First-principles data

ordered TaMoSe2.5Te1.5 in P3m1, point defect Va_Se^× (site 2 of 5), 36-atom cell, from the pure elements
functional: HSE06
remark: doubtful: it includes the strain energy of another functional's geometry
formation energy: 3.2 eV

ScAsSe in I4/mmm, point defect Va_Sc^×, 30-atom cell, from the pure elements
functional: GGA-PBEsol
remark: doubtful
formation energy: 5.3 eV

Pd5Au in C2/m, point defect C_i^×, 36-atom cell, Au-rich
functional: PET-OMat-S (machine-learned potential)
formation energy: 0.5 eV

YRh2Pt in C2/m, neutral Y vacancy (16-fold site), 36-atom cell, from the pure elements
functional: MACE-MPA-0 (machine-learned potential)
formation energy: 4.2 eV

ordered BaS0.25Se0.75 in R-3m, point defect Va_Se^× (site 2 of 2), 32-atom cell, from the pure elements
functional: LDA
remark: doubtful: it includes the strain energy of another functional's geometry
formation energy: 5.6 eV

TaW2Mo in P4mm, point defect Va_Mo^×, 32-atom cell, from the pure elements
functional: r²SCAN
formation energy: 4.1 eV

Hf2Nb4CN5 in P3m1, neutral Nb vacancy (site 4 of 4), 48-atom cell, from the pure elements
functional: MACE-MPA-0 (machine-learned potential)
formation energy: 2.2 eV

ZrSnS3Se in C2/m, point defect Va_Zr^×, 24-atom cell, from the pure elements
functional: GGA-PBEsol
formation energy: 6.9 eV

Ba2SiS4 in P2_1/m, point defect Li_i^×, 28-atom cell, from the pure elements
functional: GGA-PBEsol
formation energy: 0.6 eV

Zr3W3N4 in C2, point defect Va_W^× (site 1 of 2), 30-atom cell, from the pure elements
functional: r2SCAN+SOC
remark: doubtful: it includes the strain energy of another functional's geometry
formation energy: 0.4 eV

TiRhCu4 in F-43m, neutral Ti vacancy, 24-atom cell, from the pure elements
functional: r²SCAN
formation energy: 3.6 eV

NbMo3S8, point defect Va_Mo^× (site 3 of 3) in a sheet, 36-atom cell, from the pure elements
functional: HSE06
remark: doubtful: it includes the strain energy of another functional's geometry
formation energy: 7.5 eV

tetragonal AlAgAu$_{2}$Te$_{4}$ in I$\bar{4}$2m, neutral Au-on-Te antisite defect, pure-element reservoirs, 32-atom supercell
functional: GGA-PBEsol
formation energy: 1.5 eV

K4CdBr6 in R-3c, point defect Va_Cd^×, 44-atom cell, from the pure elements
functional: GGA-PBEsol
formation energy: 4.7 eV

Mg2PtGaO6 in R3, point defect Va_O^× (site 2 of 2), 40-atom cell, from the pure elements
functional: GGA-PBEsol
formation energy: 2.3 eV

LaFeCoB2 in I-4m2, point defect Va_B^×, 25-atom cell, from the pure elements
functional: r²SCAN
formation energy: 2.4 eV